HO–Si–Si(O)–NH2 surface dimer under +1% strain by Quantum ESPRESSO (PBE, equivalent core) → shift of the oxygen 1s core level -0.08 eV, Si 2p core-level shift of the left atom 0.79 eV, Si 2p core-level shift of the right atom 1.03 eV
Ge, doped with 10^16.1 cm⁻³ Al, grown at 580 °C by our DFT code (r²SCAN) (remark: an upper limit) → log₁₀(compensating charge density/cm⁻³) 12
CsAs4O6Br (P6/mmm) by optB86b-vdW → ΔE_f -1.42 eV per atom
Bi2YO4I (P4/mmm), (100)-oriented surface, against: water by band alignment (HSE06, as a correction to r²SCAN+rVV10) → HER driving force of conduction-band electrons at pH 7 from HSE06 0.87 eV, depth of the valence band edge below the water oxidation level at pH 7 with the HSE06 hybrid functional 0.26 eV, limiting driving force for water splitting at pH 7 (HSE06) 0.26 eV
Si: silicon with 3 Si added, in charge state +2, structure ec8834 by r²SCAN → relative energy (starting structure = 0) 0.44 eV
Be–O in 10 nm of Ga21In15N36 by VASP (HSE06 on PBE+U geometries) → E_t − E_v 0.3320 eV
K2Ag2Ca3Br10 (C2/m) by r²SCAN+rVV10 → volume per atom 29.6 Å^3/atom
Ge3WN6 (P-31m), (0001)-oriented surface by r²SCAN+rVV10 → VBM depth below vacuum 6.66 eV
Ni4MgLa (F-43m), (100)-oriented surface by r²SCAN → surface formation energy 1.41 J/m^2
HfPbO4 (Cmmm) by r²SCAN+rVV10 → volume per atom 13.2 Å^3/atom
WSe2, doped with 10^17.5 cm⁻³ As, grown at 1025 °C with anion share 0.25 by VASP (PBEsol) (remark: an upper limit) → log₁₀(compensating charge density/cm⁻³) 12
CsCl-type LaZn (Pm-3m) by r²SCAN → magnetic moment 0.00 μB per atom